Simulation summary

DFT (r2SCAN) run on In2SrF6 [C2/c] finished: effective mass of electrons at an angle of 3° to the crystallographic c axis = 0.68 m_e, electron eff. mass (3° off the (100) normal) = 1.1 m_e, b-axis electron effective mass = 5.9 m_e
r²SCAN+rVV10 run on Fe(C4H4N8)(SCN)2·2H2O [P-1] finished: conduction-band effective mass at 10° from [111] = 3.3 m_e, electron eff. mass (20° off the (100) normal) = 7.9 m_e, conduction-band effective mass at 22° from [01−1] = 16 m_e
r²SCAN+rVV10 run on RuCdCl6 [C2/m] finished: effective electron mass in the c direction = 8.6 m_e, b-axis electron effective mass = 12 m_e, electron effective mass m* parallel to the reciprocal axis a* = 13 m_e
DFT (r2SCAN) run on LiBeSb [P63mc] finished: in-plane (ab) electron effective mass = 0.26 m_e, effective electron mass in the c direction = 1.4 m_e
DFT (r2SCAN) run on Pb3Li14K2O14 [Immm] finished: effective electron mass in the a direction = 0.46 m_e, b-axis electron effective mass = 0.70 m_e, effective electron mass in the c direction = 0.72 m_e
DFT (r2SCAN) run on Zn3YN3 [P63/mmc] finished: in-plane (ab) electron effective mass = 0.17 m_e, effective electron mass in the c direction = 0.19 m_e
r²SCAN+rVV10 run on UTl2S3 [P21/m] finished: b-axis electron effective mass = 3.5 m_e, conduction-band effective mass at 2° from [101] = 4.6 m_e
DFT (r2SCAN) run on ordered Na0.5Li1.5Si3 [Pnma] finished: b-axis electron effective mass = 0.61 m_e, effective electron mass in the c direction = 0.83 m_e, effective electron mass in the a direction = 1.8 m_e
DFT (r2SCAN) run on NbKO2F2 [P21/m] finished: b-axis electron effective mass = 0.44 m_e, effective electron mass in the a direction = 15 m_e
r²SCAN+rVV10 run on needle-like SrHfSe3 [Pnma] finished: b-axis electron effective mass = 0.32 m_e, effective electron mass in the a direction = 0.47 m_e, effective electron mass in the c direction = 0.54 m_e
r²SCAN+rVV10 run on ScTl3S3 [P21/m] finished: b-axis electron effective mass = 0.24 m_e, electron effective mass at 12° from the normal to the ab plane = 0.26 m_e, electron effective mass along a direction 12° from [100] = 0.56 m_e
r²SCAN+rVV10 run on CdSb2S4 [C2/m] finished: b-axis electron effective mass = 0.23 m_e, effective mass of electrons at an angle of 11° to the crystallographic c axis = 0.51 m_e, electron eff. mass (11° off the (100) normal) = 1.6 m_e